First-principles data

At the r²SCAN level, the (101) surface of Cu7Ag (space group P4/mmm) (ending in Cu over Cu, Cu, Cu and Ag and, on the other side, ending in Cu over Cu, Cu and Ag) shows an average surface energy of 1.63 J m⁻² and a directionally averaged mean tensile surface stress f of 1.3 N/m.

According to r2SCAN with HSE06 band edges, an oxygen vacancy defect (v_{O}) in potassium disilicate (K2Si2O5) (space group Cc) (site at 0.4 0.08 0.22, multiplicity 4, Wyckoff letter a) (remark: further charges may be stable) has a (0/2+) transition level above the valence band of 2.98 eV and a (0/2+) transition level below the conduction band of 3.19 eV.

At the r2SCAN with HSE06 band edges level, a titanium vacancy defect (v_{Ti}) in Mg1 O10 P2 Ti2 (space group P21/c) shows an unpaired electron count at charge +3 of 1, an unpaired electron count at charge +2 of 0.00, an unpaired electron count at charge +1 of 1, an unpaired electron count at charge 0 of 0.00, an unpaired electron count at charge -1 of 1 and an unpaired electron count at charge -2 of 0.00.

At the r2SCAN+rVV10 with HSE06 band edges level, Mg on In's site in Ba3InSe4Br (space group I4/mcm) shows a zero-phonon line energy E_ZPL for capture of an electron by the defect with charge 0 of 2.48 eV, a relaxation energy for electron capture in charge state 0 of 0.98 eV, a mean energy of the phonons coupled to electron capture by a center of charge 0 of 16 meV, a S (Huang–Rhys, lower bound) for e⁻ capture at q = 0 of 60.5, a classical nonradiative multiphonon (NMP) barrier for electron capture in charge state 0 of 0.58 eV and an emission peak energy for radiative electron capture in charge state 0 of 1.50 eV.

According to DD-RSH-CAM, sulfur substituting for oxygen (S_{O}) in xenotime yttrium phosphate (remark: further charges may be stable) has a (2+/4+) transition level above the valence band of 1.32 eV, a (2+/4+) transition level below the conduction band of 8.72 eV, a (0/2+) transition level above the valence band of 2.92 eV, a (0/2+) transition level below the conduction band of 7.12 eV, a (2−/0) transition level above the valence band of 7.83 eV and a (2−/0) transition level below the conduction band of 2.21 eV.

At the r²SCAN level, the (010) facet of Cr9 In7 S24 (space group Cm) (outermost layer In, subsurface 2 S, InCr2S4, 2 S, Cr and CrS) shows a surface energy γ of 0.72 J m⁻².

At the r2SCAN+U level, the (010) facet of Ba1 Co1 O7 P2 (space group P-1) (outermost layer CoO2, subsurface O) shows a surface energy γ of 0.40 J m⁻².

At the r2SCAN with HSE06 band edges level, an yttrium vacancy defect (v_{Y}) in strontium yttrium oxide (SrY2O4) (space group Fd-3m) (at the defect's most favorable μ limit) shows a defect formation energy E^f for a mid-gap Fermi level of 2.10 eV.